C-for-O substitution in the TiN(001)/a-SiO2/TiN(001) stack (excess O: 1.7 nm⁻²), 2.7 Å from the electrode's outer plane at interface 1, at a site bonded to 2 Si + 1 Ti, 8.6×10¹³ per cm²
functional: HSE
remark: one site in one model; the defect moves or rebonds away from this site; includes another atom's leaving its site; not checked against measurements
defect formation energy with EF fixed at the electrode's Fermi level and graphite and O2 molecules as reservoirs: 6.17 eV

O-for-N substitution in a monoclinic ZrO2(010) stack with TiN(001) electrodes on both sides, 4.2 Å inside the electrode from interface 1, at a site bonded to 6 Ti, 9.2×10¹³ per cm²
functional: HSE
remark: one site in one model; not checked against measurements
formation energy with the electron reservoir at the electrode Fermi level and O2 and N2 molecules as the atomic reservoirs: -1.70 eV

F-for-O substitution in the TaN(001)/a-Al2O3/TaN(001) stack (excess O: 4.8 nm⁻²), 2.1 Å from the electrode's outer plane at interface 1, at a site bonded to 2 Al + 1 Ta, 8.0×10¹³ per cm²
functional: r²SCAN
remark: one site in one model; not checked against measurements
formation energy with the electron reservoir at the electrode Fermi level and F2 and O2 molecules as the atomic reservoirs: -0.24 eV

one N atom replacing O in the W(001)/o-Hf0.5Zr0.5O2/W(001) structure, 1.9 Å from the electrode's outer plane at interface 1, at a site bonded to 2 Hf + 1 W, 7.5×10¹³ per cm²
functional: HSE
remark: one site in one model; not checked against measurements
formation energy with the electron reservoir at the electrode Fermi level and N2 and O2 molecules as the atomic reservoirs: 2.76 eV